Simulation summary

monoclinic Ag2ZnSiS4 (Pc) (uniaxial [010] strain of -1.5%) was studied in r2SCAN, where its me* equals 0.22 m_e.